DFT results

formula	space group	system	functional	remark	result	measured
BaPdGe2	R-3m	-	r²SCAN	-	V/N 24 Å³ per atom	-
CuMo5Nb6	Immm, orthorhombic	(0 0 1)-oriented surface, 13.5 Å film	PBEsol	-	γ_surf 2.9 J m-2	-
Al2Co3Mo	P4/mmm, tetragonal	(1 1 0)-oriented surface, 5.8 Å film	EAM (force field)	-	γ_surf 1.6 J m-2	-
Nb3Si2	P4/mbm, tetragonal	As_Si center, 1 in 12	HSE06	-	electronic density of states near the Fermi level (within about 0.4 eV) 0.457 states/eV per atom	-
Cu2GeS3	Imm2	C substituting for S (next to 2 Cu and 2 Ge), 1 in 15	LDA	-	electronic density of states near the Fermi level (within about 0.4 eV) 0.299 states/eV per atom	-
Ge2NiSr	Cmcm, orthorhombic	-	PBEsol	-	formation enthalpy -0.6 eV per atom	-
AuCu8Ni2	C2/m, monoclinic	(0 0 1)-oriented surface, 5.5 Å film	HSE06	doubtful: it includes the strain energy of another functional's geometry	γ_surf 1.9 J m-2	-
Hf2RuGe2	P4/mbm	(100) surface, 9.6 Å film	r²SCAN	-	electronic density of states near the Fermi level (within about 0.2 eV) 0.624 states/eV per atom	-
MgHgSe2	Cm	(010) surface, 6.4 Å film	HSE06	-	calculated energy gap 2.4 eV	-
Al4IrPd3	R3, rhombohedral	neutral V_Ir center, 32-atom cell	r2SCAN+SOC	-	electronic density of states near the Fermi level (within about 0.4 eV) 0.350 states/eV per atom	-
CN7Zr8	P4/mmm, tetragonal	neutral V_N center (site 2 of 4), 32-atom cell, from the pure elements	PET-MAD-S 1.6 (machine-learned potential)	-	E_form 3.2 eV	-
CoGeMn2	F-43m, cubic	Pd_Co center, 1 in 8	r2SCAN+rVV10	doubtful: it includes the strain energy of another functional's geometry	energy of substitution -0.1 eV	-
LaO6PbSb	P312, trigonal	(11-20)-oriented surface, 10.9 Å film	HLE16	-	ionization potential (IP) 8.4 eV	-
Mo2NiTi3	P4/mmm, tetragonal	Zr_Ti center (14-fold site), 8.33% Zr	PBEsol	-	electronic density of states near the Fermi level (within about 0.4 eV) 1.072 states/eV per atom	-
MoSi6Zr2	C222, orthorhombic	(0 0 1)-oriented surface, 13.4 Å film	HSE06	-	electronic density of states near the Fermi level (within about 0.2 eV) 0.285 states/eV per atom	-
Nb4Ag3	P6/mmm	-	PET-OMat-S (machine-learned potential)	-	formation enthalpy 0.3 eV per atom	-
δ-Al3Pd2	-	Nb_Pd center, 1 in 18	r2SCAN+SOC	-	electronic density of states near the Fermi level (within about 0.4 eV) 0.306 states/eV per atom	-
Al4Zr2C5	R-3m	-	optPBE-vdW	-	electronic density of states near the Fermi level (within about 0.4 eV) 0.167 states/eV per atom	-
Cl2PtS2	C2/m, monoclinic	-	HISS	doubtful	CBM effective mass 0.53 m0	-
Al8As12Ga3In	Cm, monoclinic	-	PBEsol+D3(BJ)	doubtful	CBM effective mass 0.32 m0	-
C3NSe4Y8	R-3m, rhombohedral	-	PBEsol	-	electronic density of states near the Fermi level (within about 0.4 eV) 0.163 states/eV per atom; Hill shear modulus 74.82 GPa; Young's modulus E in the Hill approximation 182.6 GPa; c11 204.5 GPa; c12 59.18 GPa; c13 62.94 GPa	-
ordered Mg2PdGa0.5Al0.5	P-6m2, hexagonal	Au_Pd center (next to 3 Al and 8 Mg), 1 in 8	r²SCAN	-	cell length a 4.395 angstrom; lattice parameter c 8.631 angstrom; ⟨d⟩ from the doped site to its 11 NNs 2.834 angstrom; relative variation of the volume per atom 0.363 %	-
Pt3RuY4	P4/mmm, tetragonal	La_Y center (14-fold site), 1 in 16	HSE06	-	energy of substitution 0.6 eV	-
AgF3K	Pnma, orthorhombic	(1 0 0)-oriented surface, 12.3 Å film	r2SCAN-L	-	E_vac − EF 6.1 eV	-
Co3Fe2Ni4	C2/m, monoclinic	-	r²SCAN	-	V/N 11 Å³ per atom	-
Ag2AuIn4	P-1, triclinic	-	PBEsol	-	V/N 22 Å³ per atom	-
rhombohedral Al4C3	-	As_C center (5-fold site), 1 in 27	HSE06	-	calculated maximum bandgap in the neighbourhood of the Fermi energy 1.916 eV; calculated HOMO-LUMO gap 0.000 eV	undoped Al4C3 (R-3m): band gap = 3.0 eV (approximate value)
Al3V2	C2/m, monoclinic	neutral Vac_Al center (12-fold site), 30-atom cell, V-rich	r²SCAN	-	E_form 2.1 eV	-
Ni2Si2Sr	I4/mmm, tetragonal	neutral V_Ni center, 25-atom cell, from the pure elements	SevenNet-0 (machine-learned potential)	-	E_form 1.1 eV	-
AlLiSe2	Pna2_1, orthorhombic	(0 1 0)-oriented surface, 4.1 Å film	HSE06	-	γ_surf 0.3 J m-2	-
Cu2InRh	P4/mmm, tetragonal	Ge_In center, 1 in 8	HSE06	-	electronic density of states near the Fermi level (within about 0.4 eV) 0.206 states/eV per atom	-
CuSn2Sr	-	(001) film, about 9 Å thick, with Ge for the outermost Sn	HSE06	-	electronic density of states near the Fermi level (within about 0.2 eV) 0.387 states/eV per atom	-